Relaxed structures from a DFT study of an O vacancy near the interface of HfO2/SiO2 on Si(001)

They can include metastable forms and reference structures, such as a clean host or a free molecule. Learned potentials proposed many of the starting structures, and made any amorphous part.

A periodic cell (H8Hf66O259Si244, charge +2), relaxed in HSE06:
577
Lattice="10.8885 10.8885 0 -10.8885 10.8885 0 1.0762 -0.3654 37.9438" pbc="T T T"
O 2.877 13.625 0.128
O -2.557 8.134 0.194
O -8.031 13.612 0.16
O -2.581 18.973 0.205
Si -1.43 9.307 0.257
Si -6.874 14.756 0.318
Si 4.03 14.77 0.296
Si -1.429 20.114 0.304
Si 1.986 7.063 0.389
Si -6.805 9.355 0.413
Si 4.099 9.384 0.421
Si 1.612 12.646 0.441
Si 1.977 17.908 0.365
Si 1.611 1.716 0.458
Si -3.662 6.991 0.532
Si -3.703 17.843 0.525
Si -1.703 3.561 0.642
Si -3.397 12.697 0.595
Si 7.486 12.696 0.581
Si -1.716 14.464 0.622
Si 0.236 8.178 1.544
Si -8.053 10.921 1.628
Si 2.836 10.952 1.616
Si 0.242 19.012 1.571
Si 3.003 5.471 1.734
Si -5.257 8.198 1.747
Si -2.416 10.919 1.723
Si 8.466 10.9 1.7
Si -5.228 13.68 1.675
Si 5.671 13.695 1.669
Si 3.01 16.349 1.73
Si -2.556 5.393 1.814
Si 5.622 8.193 1.752
Si -2.582 16.266 1.819
Si 0.106 2.752 1.878
Si 0.102 13.665 1.863
Si -1.091 6.812 3
Si -9.361 9.525 3.005
Si -3.86 9.578 3.049
Si 1.53 9.551 2.994
Si 7.025 9.572 3.044
Si -6.618 12.261 2.982
Si 4.272 12.28 2.975
Si -1.109 17.672 3.014
Si 1.552 4.16 3.084
Si -6.553 6.807 3.123
Si 4.331 6.805 3.132
Si 1.551 15.052 3.084
Si -1.118 1.28 3.188
Si -3.959 4.124 3.161
Si -1.105 12.19 3.193
Si -3.97 14.996 3.172
Si -2.541 2.711 4.428
Si 0.214 5.502 4.445
Si -7.976 8.193 4.389
Si -2.485 8.172 4.367
Si 2.907 8.203 4.381
Si -5.258 10.921 4.388
Si 5.628 10.925 4.376
Si -7.962 13.626 4.377
Si -2.54 13.6 4.439
Si 2.926 13.631 4.377
Si -2.49 19.057 4.369
Si -5.248 5.476 4.532
Si 5.637 5.473 4.538
Si -10.64 10.831 4.491
Si 0.258 10.846 4.491
Si 0.21 16.38 4.455
Si -1.159 4.098 5.762
Si 4.251 4.082 5.798
Si -3.833 6.843 5.796
Si 7.052 6.841 5.8
Si 1.571 6.857 5.776
Si -6.603 9.549 5.758
Si -1.149 9.505 5.786
Si 4.284 9.553 5.751
Si -9.289 12.26 5.777
Si -3.904 12.256 5.778
Si 1.606 12.266 5.784
Si 6.981 12.259 5.769
Si -1.159 14.981 5.776
Si 4.252 14.973 5.794
Si 1.569 17.738 5.781
Si -1.156 20.384 5.792
Si 0.211 2.736 7.116
Si 2.913 5.481 7.123
Si -5.225 8.198 7.129
Si 5.659 8.201 7.126
Si -2.519 10.893 7.104
Si 8.362 10.893 7.1
Si -5.248 13.624 7.133
Si 0.216 13.621 7.126
Si 5.636 13.62 7.128
Si 2.915 16.365 7.126
Si -2.497 5.454 7.152
Si 0.209 8.169 7.156
Si -7.939 10.912 7.151
Si 2.953 10.912 7.152
Si -2.498 16.344 7.158
Si 0.206 19.051 7.159
Si -1.173 1.369 8.456
Si -3.892 4.087 8.48
Si 1.561 4.125 8.468
Si -6.591 6.815 8.477
Si -1.141 6.814 8.519
Si 4.296 6.819 8.479
Si -9.316 9.533 8.486
Si 1.575 9.537 8.49
Si -3.853 9.553 8.484
Si 7.026 9.557 8.485
Si -6.572 12.273 8.51
Si -1.167 12.256 8.465
Si 4.317 12.269 8.513
Si -3.888 14.978 8.489
Si 1.567 15.008 8.475
Si -1.145 17.701 8.527
Si 2.957 2.8 9.811
Si -5.238 5.453 9.844
Si 5.652 5.459 9.847
Si -7.932 8.186 9.844
Si 2.956 8.189 9.849
Si -5.187 10.915 9.848
Si 0.174 10.877 9.817
Si 11.058 10.876 9.805
Si -2.534 13.605 9.84
Si 8.344 13.601 9.832
Si 2.959 13.677 9.82
Si 0.217 5.452 9.865
Si -2.514 8.187 9.858
Si 8.365 8.191 9.859
Si 5.694 10.912 9.861
Si 0.221 16.339 9.865
Si 1.569 1.389 11.033
Si 1.572 12.274 11.056
Si -1.205 4.096 11.158
Si 4.315 4.121 11.249
Si -3.894 6.827 11.191
Si 1.59 6.828 11.204
Si 6.988 6.836 11.202
Si -6.519 9.534 11.176
Si -1.176 9.545 11.248
Si 4.362 9.531 11.197
Si 9.707 9.548 11.24
Si -1.188 14.985 11.171
Si 4.319 14.999 11.248
Si 1.591 17.714 11.202
Si 7.029 12.25 11.268
Si -3.856 12.25 11.261
Si 0.171 2.662 12.377
Si -7.902 10.992 12.355
Si 2.973 10.977 12.388
Si 0.187 13.556 12.408
Si -2.542 5.479 12.537
Si -2.526 16.383 12.532
Si 2.974 5.532 12.595
Si -5.193 8.178 12.616
Si 0.223 8.18 12.563
Si 5.685 8.178 12.646
Si -5.208 13.627 12.617
Si 5.679 13.625 12.631
Si 2.973 16.407 12.587
Si 0.225 19.077 12.55
Si -2.555 10.855 12.674
Si 8.335 10.853 12.676
Si 1.519 4.05 13.647
Si -9.199 9.622 13.684
Si 1.675 9.605 13.73
Si 1.539 14.941 13.694
Si -1.161 6.826 13.91
Si -6.602 12.216 13.894
Si -1.095 12.224 13.886
Si 4.285 12.213 13.906
Si 9.799 12.223 13.877
Si -3.856 15.033 13.944
Si -1.146 17.727 13.915
Si -3.864 4.136 13.975
Si -6.616 6.906 14.03
Si 4.255 6.918 14.079
Si -3.877 9.485 14.131
Si 7.021 9.488 14.149
Si 2.616 2.537 15.002
Si 0.05 5.184 15.023
Si 2.62 13.403 15.045
Si 0.05 16.084 15.044
Si 0.581 0.201 15.096
Si -2.152 2.984 15.125
Si -7.591 8.775 15.147
Si 0.554 11.08 15.127
Si -2.159 13.889 15.111
Si 3.295 8.812 15.22
Si -5.788 10.411 15.194
Si 5.116 10.425 15.213
Si -5.016 5.746 15.304
Si 5.896 5.74 15.288
Si -2.654 7.846 15.453
Si 8.254 7.849 15.472
O 1.574 1.409 15.576
O -1.039 4.088 15.634
O 1.561 12.281 15.579
O -1.054 14.994 15.635
O -3.832 6.767 15.766
O 7.07 6.771 15.752
H 0.843 5.802 16.109
H 0.809 16.705 16.153
O 3.042 3.425 16.303
O -2.765 13.132 16.424
O 8.149 13.107 16.444
O 3.04 14.195 16.402
O 0.288 10.263 16.531
O 0.305 21.109 16.468
H -5.525 10.829 16.601
H 5.386 10.856 16.615
O 2.499 19.518 16.605
O 5.278 5.25 16.713
O 2.536 8.767 16.711
O 5.187 16.195 16.718
O -1.989 8.1 16.949
O -1.988 18.951 16.988
Si 1.288 20.228 17.424
Si 1.265 9.404 17.513
Si 2.602 3.424 17.851
Si 2.559 14.27 17.937
O 1.088 4.012 18.037
O -0.852 5.92 17.963
Si -2.987 13.523 17.963
Si 7.895 13.566 17.964
O 6.46 14.314 17.999
O -4.445 14.221 18.084
O 1.062 14.913 18.065
Si -5.52 15.425 18.137
Si 5.32 15.45 18.13
O -0.853 16.793 18.078
Si -1.076 7.509 18.157
O 0.366 8.225 18.151
Si -1.062 18.388 18.2
O 0.374 19.115 18.155
O -1.653 3.481 18.431
O -8.195 12.79 18.358
O -1.67 14.349 18.45
O 3.838 4.199 18.594
Si -0.38 4.497 18.584
O -8.944 10.267 18.571
O 2.528 12.801 18.577
O 3.821 15.044 18.625
O 1.803 10.306 18.746
Si -0.396 15.35 18.659
O -3.149 12.18 18.823
O 7.665 12.288 18.895
O -4.972 5.492 19.321
O 6.017 5.482 19.295
Si -8.789 11.674 19.327
O -1.776 7.765 19.631
Si 1.924 11.696 19.559
O -1.731 18.662 19.691
O 0.642 1.36 19.796
O 6.874 9.994 19.88
O -4.194 10.047 19.982
O 0.442 12.228 20.035
O -0.191 4.701 20.169
Si -3.331 11.403 20.203
Si 7.713 11.361 20.193
O -0.187 15.469 20.257
O 9.304 11.068 20.456
O -7.866 11.488 20.634
O -1.816 11.115 20.747
Si -4.564 5.125 20.838
Si -4.465 15.993 20.816
O 2.829 11.531 20.876
Si -0.339 1.018 21.004
O -3.114 4.479 21.124
Hf 6.115 8.697 21.119
Si -1.621 7.962 21.23
O -3.024 15.375 21.178
Hf -4.883 8.719 21.255
Si -0.538 11.928 21.263
Si -1.593 18.846 21.287
O -3.968 12.265 21.424
O -5.591 14.968 21.417
O -4.547 6.604 21.524
O 6.396 6.587 21.499
O 5.217 15.031 21.528
O 3.302 5.743 21.586
O 7.214 12.038 21.556
O -6.753 8.227 21.664
O -0.505 8.937 21.725
Hf -1.201 4.414 21.761
O 3.244 16.678 21.797
O -0.561 19.881 21.834
O -0.797 2.346 21.898
O 4.263 8.203 21.862
Hf -1.135 15.315 21.902
O 7.884 8.443 22.025
O -3.006 8.459 22
O 2.782 3.174 22.052
Si 3.884 4.332 22.115
O -1.505 6.525 22.052
O 1.676 7.773 22.06
O -1.465 17.427 22.127
O 0.516 0.322 22.216
O -0.952 13.25 22.205
O 1.588 18.633 22.232
Si 3.095 7.167 22.287
O 2.737 14.132 22.311
Si 3.85 15.287 22.322
Si 3.077 18.158 22.394
O 5.722 10.047 22.49
O 0.276 11.186 22.465
Hf -7.954 11.944 22.527
O -5.262 10.108 22.638
Hf 3.043 12.027 22.769
O 0.399 4.761 23.065
Hf 0.827 9.238 23.134
O 4.878 12.635 23.161
Hf 0.799 20.18 23.194
Hf -3.299 6.646 23.274
O -8.135 10.012 23.291
O 2.76 10.028 23.342
Hf -4.353 11.794 23.27
O 0.377 15.674 23.299
Hf -3.296 17.534 23.315
Hf 6.551 11.722 23.395
O -6.231 12.588 23.456
O 1.591 1.86 23.758
O 3.857 4.528 23.783
O -4.501 15.951 23.766
Hf -0.435 1.587 23.934
O -2.031 4.811 23.876
O -4.438 5.089 23.867
O 1.576 12.768 23.924
O 3.403 7.138 23.959
Hf 4.568 9.1 23.96
O 8.397 12.834 23.997
O 3.84 15.503 23.987
O -2.067 15.777 24.011
Hf 1.861 3.835 24.12
O 5.936 7.568 24.148
O -4.928 7.695 24.116
O 3.437 18.216 24.079
O -2.408 11.759 24.213
Hf -0.381 12.272 24.209
Hf -6.373 9.374 24.324
Hf 1.843 14.741 24.344
Hf -0.405 5.994 24.579
O 0.636 7.791 24.584
O -2.077 7.361 24.719
O 10.685 10.65 24.692
Hf -0.435 16.997 24.752
O -2.132 18.346 24.792
O 0.626 18.793 24.751
O 6.097 10.216 24.884
O 0.017 10.445 24.875
Hf 7.487 14.471 24.919
Hf 4.959 5.908 24.963
Hf 5.068 16.929 25.048
O -4.706 10.44 25.056
O -4.283 13.037 25.061
O 0.099 3.086 25.241
Hf -3.52 14.921 25.224
O 1.439 5.482 25.343
O -7.169 11.143 25.29
O 3.595 11.692 25.324
O 6.405 12.672 25.416
O 0.089 13.887 25.49
O 1.38 16.451 25.544
Hf -6.413 13.052 25.631
O 3.658 8.872 25.82
O 2.712 3.037 25.852
Hf 2.165 7.317 25.974
O 5.66 15.057 25.965
Hf -3.263 11.275 26.097
O -5.452 14.988 26.067
Hf 2.195 18.274 26.091
O 6.846 6.069 26.244
O -7.117 8.775 26.179
Hf 4.59 13.238 26.224
O 2.687 14.102 26.209
O -4.216 6.427 26.443
O -0.962 5.95 26.505
O 3.786 6.186 26.543
O 8.627 9.75 26.484
O -2.368 9.524 26.579
O -1.108 16.864 26.627
Hf -2.43 7.404 26.703
Hf 6.796 10.607 26.713
O 3.788 16.949 26.654
O -2.834 3.677 26.806
Hf 8.329 7.591 26.795
Hf 10.55 10.432 26.777
Hf 3.02 10.505 26.813
O 1.467 0.766 26.902
O 1.36 9.07 26.881
Hf -0.388 10.152 26.886
O -1.345 12.029 26.872
O -0.941 1.453 27.006
O 1.319 20.027 26.987
Hf 0.96 2.696 27.136
Hf -7.812 10.519 27.096
O 1.348 11.657 27.054
O -2.915 14.681 27.067
Hf 1.021 13.614 27.298
O -6.456 12.145 27.448
O 6.529 8.79 27.542
O 4.84 11.506 27.463
O -3.788 12.183 27.824
Hf 6.59 15.678 27.792
O -0.763 7.948 27.899
O 1.774 6.734 27.979
Hf -4.406 15.847 28.038
O -0.905 18.806 28.041
O 5.034 14.051 28.131
O -0.486 3.904 28.197
O 7.324 11.954 28.174
O -0.511 14.698 28.24
O 1.917 17.8 28.157
O 2.229 3.752 28.334
Hf 8.896 13.369 28.346
O -2.673 6.044 28.437
Hf -2.081 13.299 28.38
Hf 3.385 5.419 28.508
O 4.854 3.873 28.631
Hf -0.725 5.86 28.645
Hf 3.31 16.437 28.593
O -2.866 17.113 28.597
O 5.204 6.472 28.829
O 2.977 9.502 28.757
O 2.276 14.723 28.78
Hf -0.95 16.722 28.756
O -0.197 10.209 28.897
O 10.594 10.356 28.854
O 5.335 16.845 28.93
Hf 1.01 8.468 28.955
O -8.055 9.742 29.044
Hf 0.797 19.444 29.049
Hf -5.372 12.787 29.162
Hf 5.641 12.482 29.303
O 0.81 1.91 29.365
Hf 5.71 8.382 29.39
O -3.619 14.283 29.421
O 7.302 14.366 29.364
O 0.744 12.614 29.494
O 5.413 10.451 29.819
O -5.268 10.878 29.818
O 3.665 12.229 29.894
O -7.245 12.445 29.997
O 0.266 6.957 30.117
O 0.154 17.804 30.147
O -1.799 12.545 30.232
Hf 2.255 2.979 30.253
O 9.178 12.844 30.294
O 2.836 5.188 30.371
O -3.762 8 30.447
O 7.285 8.235 30.43
Hf 2.205 13.495 30.409
Hf 3.443 10.223 30.547
Hf -6.947 10.388 30.534
Hf 10.825 11.409 30.614
O 3.495 16.761 30.634
Hf -5.326 6.821 30.731
Hf -0.23 11.186 30.688
O -1.455 15.524 30.727
O 1.342 9.401 30.828
O -1.422 4.713 30.855
O 4.37 8.441 30.937
O 0.697 20.298 30.936
O -6.396 8.47 31.107
O -1.242 8.964 31.158
O 5.766 13.545 31.221
O -5.121 13.551 31.264
Hf 7.904 14.208 31.318
Hf -3.093 14.137 31.429
O 1.007 14.807 31.489
Si -2.783 8.646 31.561
O 1.692 1.105 31.695
O 1.01 3.861 31.696
O 1.855 11.793 31.738
O -4.036 5.304 31.82
O 3.432 14.468 31.95
Si -0.424 15.447 31.947
Si 7.584 8.482 31.99
O 3.419 3.466 32.107
Si -0.363 4.615 32.062
Hf 0.392 7.959 32.066
O -3.825 15.872 32.114
O -3.371 10.011 32.201
Hf 0.1 18.853 32.21
O 2.392 7.318 32.335
O 9.028 7.902 32.274
O 9.74 11.022 32.257
Hf 2.315 16.254 32.312
O 7.327 10.029 32.357
O 2.24 18.281 32.416
Hf 2.498 5.275 32.465
O -1.015 11.26 32.512
Si -6.129 13.587 32.531
Si 4.75 13.685 32.5
O 0.229 5.99 32.65
O -7.803 10.011 32.602
O 7.742 12.704 32.576
O 0.217 16.763 32.635
O -2.722 7.466 32.711
O -3.218 12.643 32.685
O 6.41 7.641 32.835
O 3.31 9.934 32.768
O -6.719 12.094 32.833
O 4.686 5.97 32.937
Si 8.291 11.228 32.922
Si -8.266 11.537 32.942
O 4.176 12.226 32.917
O -5.347 7.033 32.968
Hf 4.118 8.009 33.027
Si -2.562 11.207 32.982
Si 6.328 5.959 33.136
Si -3.836 6.343 33.088
Si 2.766 11.43 33.074
O -1.107 14.462 33.053
O -1.12 3.709 33.195
Hf -7.077 8.243 33.159
O 0.119 8.778 33.843
O 5.325 14.421 33.826
O -5.52 14.262 33.882
O 0.191 19.674 33.987
O 2.681 16.28 34.228
O 1.929 0.775 34.358
O 2.393 5.283 34.417
O 1.949 11.673 34.403
O -3.383 5.707 34.474
O 7.115 5.862 34.55
O 8.171 11.086 34.538
O -2.821 10.927 34.568
Si -0.926 14.305 34.728
Si -0.853 3.47 34.835
O 3.513 7.635 34.859
O 3.337 18.662 34.985
O 0.637 2.852 35.134
O 0.625 13.822 35.063
O -2.076 13.317 35.223
O -1.575 7.48 35.334
O 3.437 13.546 35.333
O 8.778 13.488 35.305
O -1.343 15.763 35.263
O -1.678 18.323 35.276
O 3.459 2.555 35.366
Si -0.136 8.243 35.351
O 6.161 12.631 35.448
Si -5.818 13.735 35.418
Si 5.058 13.841 35.361
Si 2.431 17.374 35.428
Si -0.185 18.988 35.392
Si 1.959 1.927 35.508
O -1.051 4.932 35.479
Si 2.469 6.517 35.456
Si 1.946 12.891 35.488
Si -2.464 16.927 35.513
Si -2.229 6.042 35.599
Si -3.137 12.134 35.596
Si 7.754 12.253 35.575
O -4.728 12.522 35.551
O 0.873 17.768 35.567
O 1.017 7.176 35.667
O -0.105 9.306 36.6
O 5.389 14.794 36.637
O -0.042 20.019 36.648
O -5.494 14.737 36.656
O 1.883 1.213 36.949
O 2.816 5.92 36.918
O 1.859 12.207 36.94
O 2.794 16.769 36.878
O -3 5.991 37.012
O -3.056 16.853 37.012
H -5.1 9.556 37.132
H 5.82 9.581 37.148
O -2.778 11.695 37.088
O 8.056 11.754 37.064
H -0.185 14.524 37.224
H -0.119 3.594 37.262
O -6.804 7.845 37.884
O 4.089 7.888 37.892
